Computed values

PBEsol with a finer k-mesh on r2SCAN+rVV10 geometries predicts that a ferroelectric Pca2_1 Hf$_{0.5}$Zr$_{0.5}$O$_{2}$(001) film sandwiched between Ti-terminated TiN(111) electrodes under short-circuit conditions (8 cation planes thick, ordered alloy, rock-salt TiN strained to fit the film, abrupt single-domain model, polarization counted from cubic fluorite, with 1 O added for each outermost cation at its top interface, at the top electrode) (remark: the same calculation in r2SCAN+rVV10 missed its lab check; a band edge is near the Fermi level in r2SCAN+rVV10, so carriers may spill into the film; includes any change in the interface's bonding) has an n-type SBH difference between polarization states (away from minus toward the electrode) of 0.98 eV.
LC-ωPBE-D3(BJ)/SMD//B3LYP-D4 gives F⁻ attack on a TiF$_{3}$-OTi(OH)$_{3}$ cluster representing TiO$_{2}$ with Ti–O bond rupture in aqueous medium (pathway with the entering group first bound to the metal, at 1 M etchant with 3 more explicit waters) (remark: this method missed its lab check; includes the metal's uptake of water; the metal may hold too few waters; forms with a further bridge, which can be much lower, were left out) a Gibbs energy change ΔG for forming the prereaction complex from the separated reactants at 25 °C of -20.4 kJ mol⁻¹, a free energy of TS1 (Ti–F formation with H transfer) relative to the isolated reactants at 25 °C of 7.9 kJ mol⁻¹, a Gibbs free energy of the first intermediate (bond intact, new non-water ligand on the metal) relative to the separated reactants at 25 °C of -49.1 kJ mol⁻¹, a TS2 free energy vs. free reactants (3 H transfers, 25 °C) of -4.9 kJ mol⁻¹, a Gibbs free energy change at 25 °C from the separated reactants to the second intermediate, with the bond intact and a new non-water ligand on the metal center of -35.2 kJ mol⁻¹ and a TS3 free energy vs. free reactants (Ti-O bond rupture, 25 °C) of -6.4 kJ mol⁻¹.
r2SCAN+rVV10 gives MeOH adsorbed on Si(100)-(2×1), with one H on each dimer atom (molecular adsorbate, areal density 0.85 nm⁻²) a closest-contact distance between adsorbate O and surface Si atoms not bonded to each other of 3.22 Å, a largest Δr(C–O) upon adsorption of 0.004 Å, a largest Δr(O–H) upon adsorption of 0.002 Å and a largest Δr(C–H) upon adsorption of 0.000 Å.
ωB97M-V/SMD//B3LYP-D4 predicts that the H$_{3}$PO$_{4}$-aided reaction of Si(NH$_{2}$)F$_{2}$-N(SiH$_{3}$)$_{2}$ (SiN cluster model) with liquid water to break the Si-N bond (3 added explicit waters, c(etchant) = 1 mol/L, along the associative path) (remark: this method missed its lab check) has a relative Gibbs energy of intermediate 4 (adduct, 25 °C, separated reactants taken as zero) of -21.4 kJ mol⁻¹, a Gibbs energy of the hydrogen-transfer transition state TS5 referenced to infinitely separated reactants at 25 °C of 21.6 kJ mol⁻¹, a relative Gibbs energy of intermediate 5 (adduct, 25 °C, separated reactants = 0) of -7.4 kJ mol⁻¹, a relative free energy of TS6 (Si-N scission, 25 °C, isolated reactants = 0) of 18.9 kJ mol⁻¹ and a relative free energy of the product complex (PC) at 25 °C, with the sum of the isolated reactants set to zero of -48.0 kJ mol⁻¹.